Computed values

We ran r²SCAN on Pt₁₅ZnSn₄ in P4/mmm, tetragonal and found that its real part of the dielectric constant at a wavelength of 633 nm is 11 and its imaginary part of the relative permittivity at 633 nm is 41.

When TiMnFeSi in F4̄3m, cubic is calculated with r²SCAN, the average net Bader charge per Ti atom is 1.27 e, the average net Bader charge per Mn atom is -0.25 e, the average net Bader charge per Fe atom is -0.60 e and the average net Bader charge per Si atom is -0.42 e.

We ran r²SCAN on ZrTi₂Al in Cmcm, orthorhombic and found that its cell volume per atom is 18 Å3/atom.

We ran r2SCAN+rVV10 on YbSe₄Br₆ in P1̄, triclinic and found that its ΔHf is -0.7 eV per atom.